zinc gallium tantalum nitride (Zn$_2$GaTaN$_4$) (I$\bar{4}$, tetragonal), carriers: electrons / PBEsol, with HSE06's band energies / μ$_e$ (best axis, full e–ph matrix elements) 220 cm²/Vs / μ$_n$ in the basal plane of a hexagonal, trigonal or tetragonal structure 220 cm²/Vs / μ$_e$ ∥ c in a uniaxial crystal 140 cm²/Vs / μ(m*$_{DOS}$/m$_0$)^(3/2) for electrons 92 cm²/Vs / electron momentum scattering time 65 fs / n-type Seebeck coefficient magnitude predicted by that model for 10¹⁸ carriers/cm³ 380 μV K⁻¹
chalcopyrite CuAlS$_2$, carriers: electrons / PBEsol, with HSE06's band energies / μ$_e$ (best axis, full e–ph matrix elements) 400 cm²/Vs / μ$_n$ in the basal plane of a hexagonal, trigonal or tetragonal structure 400 cm²/Vs / μ$_e$ ∥ c in a uniaxial crystal 270 cm²/Vs / μ(m*$_{DOS}$/m$_0$)^(3/2) for electrons 130 cm²/Vs / electron momentum scattering time 73 fs / n-type Seebeck coefficient magnitude predicted by that model for 10¹⁸ carriers/cm³ 360 μV K⁻¹
gallium aluminum oxide (Ga$_3$AlO$_6$) (R3, rhombohedral), carriers: electrons / PBEsol, with HSE06's band energies / μ$_e$ (best axis, full e–ph matrix elements) 340 cm²/Vs / μ$_n$ in the basal plane of a hexagonal, trigonal or tetragonal structure 340 cm²/Vs / μ$_e$ ∥ c in a uniaxial crystal 300 cm²/Vs / μ(m*$_{DOS}$/m$_0$)^(3/2) for electrons 54 cm²/Vs / electron momentum scattering time 57 fs / n-type Seebeck coefficient magnitude predicted by that model for 10¹⁸ carriers/cm³ 290 μV K⁻¹
GaAlTe2 (P63mc), carriers: electrons / PBEsol, with HSE06's band energies / μ$_e$ (best axis, full e–ph matrix elements) 210 cm²/Vs / μ$_n$ in the basal plane of a hexagonal, trigonal or tetragonal structure 210 cm²/Vs / μ$_e$ ∥ c in a uniaxial crystal 160 cm²/Vs / μ(m*$_{DOS}$/m$_0$)^(3/2) for electrons 130 cm²/Vs / electron momentum scattering time 38 fs / n-type Seebeck coefficient magnitude predicted by that model for 10¹⁸ carriers/cm³ 410 μV K⁻¹